{"compound": "polar orthorhombic (Pca21) Hf0.5Zr0.5O2 with Mg on 3.12% of the cation sites and compensating vacancies on 1.56% of the O sites", "system": "(001) film at +2% biaxial strain, one quasi-random Zr16Hf15MgO63 cell", "method": "r²SCAN", "remark": "not checked against measurements", "a lattice parameter [angstrom]": 5.363, "b-axis lattice parameter [angstrom]": 5.150, "c [angstrom]": 5.036}
{"compound": "wurtzite ZnO with Li on 4.17% of the cation sites and B on 4.17% of the cation sites", "system": "stress-free, one quasi-random Zn44Li2B2O48 cell", "method": "PBEsol", "remark": "not checked against measurements", "a lattice parameter [angstrom]": 3.192, "c [angstrom]": 5.158}
{"compound": "ZrSi2-type LuGe2", "method": "r²SCAN", "unit-cell parameter a [angstrom]": 3.9479, "unit-cell parameter b [angstrom]": 15.8008, "lattice constant c [angstrom]": 3.8399}
{"compound": "rutile TiO2 with 2 Lu for Ti and 1 O vacancy in 16 formula units", "system": "lowest arrangement found, stress-free, space group P1, the ideal rutile cell's axes a ≤ b", "method": "LDA", "remark": "not checked against measurements; the rutile cell can't hold a distortion that may lower it", "unit cell parameter a [angstrom]": 4.580, "unit cell parameter b [angstrom]": 4.603, "lattice constant c [angstrom]": 2.994, "unit-cell volume per formula unit (V/Z) [Å3]": 31.54, "greatest deviation of any interaxial angle from 90° [degrees]": 2.2}
{"compound": "(Mg, Ta)-codoped w-AlN with Mg on 25% and Ta on 12.5% of cation sites", "system": "(0001) film, -1% biaxial strain, one Al30Mg12Ta6N48 SQS", "method": "PBEsol", "remark": "not checked against measurements", "a lattice parameter [angstrom]": 3.194, "c [angstrom]": 5.103}
{"compound": "rutile TiO2 supercell (8 formula units) containing 2 interstitial H plus 1 Be substituting for Ti", "system": "lowest in energy of the arrangements tried, relaxed to σ_ij = 0, P1 space group, indexed on the ideal rutile cell with a ≤ b", "method": "PBEsol", "remark": "not checked against measurements; the rutile cell is partly reconstructed", "unit cell parameter a [angstrom]": 4.591, "unit cell parameter b [angstrom]": 4.709, "lattice constant c [angstrom]": 2.923, "unit-cell volume per formula unit (V/Z) [Å3]": 31.60, "greatest deviation of any interaxial angle from 90° [degrees]": 0.6}
{"compound": "planar-constrained hexagonal h-GaN with 8.33% of the cations replaced by Zn and 8.33% by Si", "system": "no applied stress, one SQS realization with cell contents Ga40Zn4Si4N48", "method": "r²SCAN+rVV10", "remark": "not checked against measurements", "a lattice parameter [angstrom]": 3.291, "c [angstrom]": 4.651}
{"compound": "polar o-ZrO2 with 6.25% of the cations replaced by Ce", "system": "(001) film, -2% biaxial strain, one Zr30Ce2O64 SQS", "method": "r²SCAN+rVV10", "remark": "not checked against measurements", "a lattice parameter [angstrom]": 5.183, "b-axis lattice parameter [angstrom]": 4.986, "c [angstrom]": 5.182}